Simulation summary

hydroxylated monoclinic HfO₂(-111) surface (2.3 terminal OH/nm², 2.3 bridging OH/nm²), C atom (bonded to 2 H, C and I) of intact adsorbed EtI, coverage 0.76 per nm² by PBEsol ΔSCF on r2SCAN+rVV10 geometries (remark: its lab check passed, but had no case like this) -> C 1s core-level binding energy (CLBE, from the surface's pre-adsorption vacuum level, aligned to one measured peak) 290.76 eV
the gas-phase dissociative ionization e⁻ + NbO(OH)2 → NbO(OH)⁺ + OH + 2 e⁻ by B2GP-PLYP-D3(BJ)//ωB97X-D3(BJ) (remark: not checked against measurements) -> reaction threshold energy from thermochemistry at 0 K 12.59 eV
non-crystalline Al₂O₃ with 7.2 surface OH groups per square nanometer, reaction Si(nBu)(OH)3 → C4H11O3Si* + H* (by O-H scission; Si(nBu)(OH)3 = butyltrihydroxysilane), 1.11 nm² cell, gas at 10 Pa by transition-state theory on rev-vdW-DF2//r2SCAN+rVV10 (remark: this method missed its lab check on sticking probabilities; crowded by its periodic images; one patch of a glass that a learned potential made; the product can fall back, so it assumes a further step that takes 1 s; the slab has a lower form) -> lg(r_net / s⁻¹) per site, competing pathways excluded, T = 150 °C -5.3, lg(r_net / s⁻¹) per site, competing pathways excluded, T = 250 °C -4.5, lg(r_net / s⁻¹) per site, competing pathways excluded, T = 350 °C -6.1, lg(r_net / s⁻¹) per site, competing pathways excluded, T = 450 °C -7.6
adsorbate-free Ir (111) facet, Cl atom (bonded to 3 Ir of the surface) of reacted InCl3 (split into Cl2In (on Ir) and Cl (on Ir)), coverage 0.98 per nm² by r2SCAN+rVV10 (remark: other products may be lower) -> min. Cl-Ir bond length (to surface) 2.48 Å, longest Cl–Ir bond length to the surface 2.50 Å, vertical offset Δz from the highest non-H atom of the pre-adsorption surface 1.9 Å
gaseous MoO2Br2, 10 Pa in 100 Pa of N2 by PBE0-D3(BJ) (remark: not checked against measurements) -> log10 of the fraction of formula units in monomeric form at equilibrium at 100 °C 0.0, log10 of the fraction of formula units in monomeric form at equilibrium at 200 °C 0.0, log10 of the fraction of formula units in monomeric form at equilibrium at 300 °C 0.0, log10 of the fraction of formula units in monomeric form at equilibrium at 400 °C 0.0
the gas-phase dissociation AlCl2(NC4H8)⁺ → AlCl(NC4H8) + Cl⁺, ligand: pyrrolidino by ωB97M-V//ωB97X-D3(BJ) (remark: not checked against measurements) -> dissociation energy D_0 10.11 eV
β-gallium sesquioxide, Sr_Ga defect, charge -1, on the Ga site with 6 O at 1.94 to 2.07 Å, atom: Ga with 4 O at 1.78 to 1.86 Å, 3.4 Å from the defect by r2SCAN meta-GGA -> QTAIM atomic charge of Ga in the ground state 1.91 e, shift in the QTAIM atomic charge of Ga from its value in the defect-free crystal 0.00 e
gas-phase ion-pair formation e⁻ + SiCl3(acac) → SiCl2(acac)⁺ + Cl⁻ + e⁻, acac: acetylacetonato by r2SCAN-D4//ωB97X-D3(BJ) (remark: not checked against measurements) -> reaction threshold energy from thermochemistry at 0 K 5.36 eV